When a wurtzite Al₀.₆₇Sc₀.₃₃N(0001) capacitor with short-circuited Mo(110) electrodes (8 cation planes thick, ordered alloy with zigzag chains of the rarer cation, bcc Mo strained to fit the film, abrupt single-domain model, polarized from bottom to top, with one N vacancy in the layer of cation plane 2 from the bottom, one per 83 Å², neutral cell, planes counted from the interface that the polarization points away from) is calculated with r2SCAN+rVV10 (remark: not checked against measurements), the density of states at the Fermi level in cation plane 7 is 0.012 per eV per cation and the density of states at the Fermi level in cation plane 8 is 0.056 per eV per cation.